DFT results

amorphous Ga-Zn mixed oxide with a molar Ga-to-Zn ratio of 1:5, Zn atom (bonded to 4 O; 2.80 Å from the defect) at interstitial H (charge -1; as H on metal; nearest metals Zn at 1.6 Å, Zn at 1.7 Å, Zn at 2.8 Å, Zn at 3.1 Å and Zn at 3.2 Å) | r²SCAN (remark: not checked against measurements; a learned potential made the glass; usually not the lowest form at this charge; includes a lasting rearrangement of the glass; without the cell's charged background, about 0.2 eV higher per unit of positive charge; with the core hole its sign may differ) | initial-state Zn 1s binding-energy shift (relative to its element's mean in the defect-free film) -0.20 eV | initial-state Zn 1s binding-energy shift (relative to the same atom without the defect) 0.23 eV
hydrogenated amorphous carbon (a-C:H, 36 at.% H, C96H54 cell), reaction C=C + HCl → C(Cl)-CH of one molecule with one C=C bond, at one 1.36 Å bond picked as typical, with the attacked C bonded to 3 C, and the double bond's other C to 3 C at angles of 117° and 117° to the bond, in the product | r2SCAN+rVV10 (remark: the glass is a bond-switching model) | distance from the attacked C to the double bond's other C 1.56 Å | distance from the attacked C to the molecule's Cl 1.81 Å | distance from the molecule's Cl to the transferred H 2.29 Å | distance from the double bond's other C to the transferred H 1.09 Å